First-principles data

Q: What does GGA-PBEsol give for the (010) face of VK2Cl3F in No. 71 (7.3 Å film) (remark: not the ground state)?
A: The highest spin moment of any atom is 2.294 μ_B.

Q: What does HSE give for a 2D sheet of MnS2 in No. 166 (3 layers)?
A: The highest spin moment of any atom is 3.350 μ_B.

Q: What does TPSS give for Mg2CrAl3S8 in R-3m?
A: The highest spin moment of any atom is 2.895 μ_B.

Q: What does r²SCAN give for the (010) face of Cu7Co in No. 11 (3.7 Å film) (remark: doubtful: the result may have an error that comes from the set-up or the analysis)?
A: The highest spin moment of any atom is 2.079 μ_B.

Q: What does HSE give for NiSbO4 in I41md?
A: The highest spin moment of any atom is 1.175 μ_B.

Q: What does GGA-PBEsol give for Cs2NaMnH6 in P-3m1?
A: The highest spin moment of any atom is 1.690 μ_B.

Task: estimate the HSE03 result for the (001) face of TiRbSe2 in No. 15 (5.5 Å film).
Answer: highest spin moment of any atom 0.830 μ_B

Q: What does r²SCAN+D3(BJ)-ATM give for the (010) face of VHfO4 in No. 13 (5.1 Å film)?
A: The highest spin moment of any atom is 0.781 μ_B.

Task: estimate the r²SCAN result for the (10-10) surface of BaMnP2Se8 in P-3 (5.3 Å film).
Answer: highest spin moment of any atom 3.924 μ_B

Q: What does TASK give for M-fergusonite NbTbO4?
A: The highest spin moment of any atom is 5.816 μ_B.

Task: estimate the r²SCAN+rVV10 result for CrNa3H6 in No. 148.
Answer: highest spin moment of any atom 2.283 μ_B

Q: What does optB86b-vdW+U give for Mn2SCl2 in No. 12?
A: The highest spin moment of any atom is 4.579 μ_B.